Computed values

Rh(MeCp)(chd) adsorbed on Rh(211) precovered with 11.2 H per nm², 1.78 nm² cell, chd: 1,3-cyclohexadiene / rev-vdW-DF2 (remark: an adsorbate's ring lies on the surface, and has nearly left its metal) / shortest Rh-Rh bond length at the adsorbate/surface interface: 2.72 Å / nearest surface Rh distance from adsorbate C: 2.04 Å / max. C-C bond length (adsorbate): 1.54 Å / d$_{max}$(Rh-C) within the adsorbate: 2.35 Å
one adsorbed zirconium atom at a step with a triangular microfacet (B type) on the (0001) surface of hafnium / RPBE / E(step foot) − E(terrace): -0.969 eV
gaseous Rh(MeCp)(CO), name: carbonyl(methylcyclopentadienyl)rhodium / G0W0@ωB97X-D3(BJ)//ωB97X-D3(BJ) (remark: not checked against measurements; a ground state's spin is unsure) / binding energy of occupied level 19, counted from the highest, with levels of like energy grouped: 22.8 eV / binding energy of occupied level 20, counted from the highest, with levels of like energy grouped: 24.1 eV / binding energy of occupied level 21, counted from the highest, with levels of like energy grouped: 27.1 eV / binding energy of occupied level 22, counted from the highest, with levels of like energy grouped: 33.7 eV
4H-SiC(11-20)/SiO$_{2}$ interface structure, Si atom (bonded to 3 O at 1.62 to 1.65 Å and 1 Si at 2.49 Å; 1.3 Å from the defect's centre; 3.8 Å into the amorphous SiO2 from the interface) at an O vacancy (charge 0; 3.9 Å into the amorphous SiO2 from the interface) in a stack / HSE06 ΔSCF (remark: atoms' shifts narrowly missed their lab check; one small model of the interface; the frozen core made Si's shifts 12% too large in test molecules) / Si 2p core-level shift relative to the same atom in the defect-free structure: -0.57 eV
N dangling-bond site backed by two Si with F added, close to the Si$_{3}$N$_{4}$/polar-Al$_{0.25}$Ga$_{0.75}$N interfaces, 1.8 Å into the amorphous Si3N4 from interface 2, the N face, (000-1), of Al0.25Ga0.75N against Si3N4 / r2SCAN (remark: one site in one model; the site was built around H, so may be tight; a lower structure may be missing; the passivant doesn't stay bonded at the defect; the defect moves or rebonds away from this site; not checked against measurements) / F binding energy (positive if bound) relative to interstitial F 4.7 Å into amorphous Si$_{3}$N$_{4}$, Fermi level at mid-gap of Al$_{0.25}$Ga$_{0.75}$N: -0.54 eV / F binding energy (positive if bound) relative to interstitial F 4.7 Å into amorphous Si$_{3}$N$_{4}$, Fermi level at the CBM of Al$_{0.25}$Ga$_{0.75}$N: -0.54 eV
amorphous In-Ga oxide (In:Ga = 2:1), O atom (bonded to 3 In and 1 Ga; 3.86 Å from the defect) at an O vacancy holding one H (charge +1; as H on metal; the missing O was bonded to 4 In; nearest metals In at 2.0 Å, In at 2.2 Å, In at 2.3 Å, In at 2.6 Å and In at 3.6 Å) / LAK on r2SCAN geometries (remark: such values missed their lab check; a learned potential made the glass) / electric quadrupole coupling constant C_Q of the O-17 nucleus: -1.77 MHz
amorphous Al$_{2}$O$_{3}$ surface with OH at an areal density of 7.2 nm⁻², F atom (in F5W; bonded to W; accepting 2 H bonds from O; one of 4 alike) of the adsorbed product of the step O-H* + WF6 → O-WF5* + HF, coverage 0.90 per nm² / r2SCAN ΔSCF on r2SCAN+rVV10 geometries (remark: not checked against measurements; one small patch, and a learned potential made the glass; the surface is metastable, as it has a lower form; the product may have lower forms) / F 1s XPS chemical shift referenced to the F atom bonded to W in the free WF$_{6}$ molecule: -2.43 eV / F 1s binding-energy shift excluding final-state relaxation, relative to F bound to W in gaseous WF$_{6}$: -1.57 eV / final-state contribution to the F 1s core-level shift relative to F bonded to W in gas-phase WF$_{6}$: -0.86 eV
HfF$_{4}$ (100), reaction Hf(NH2)3* + F* + NH3(g) → Hf(NH2)4* + HF(g) at a top Hf atom (originally bonded to 6 F), 1.52 nm² cell / ωB97M-V//r2SCAN+rVV10 (remark: not checked against measurements) / energy of reaction for ligand uptake: 1.17 eV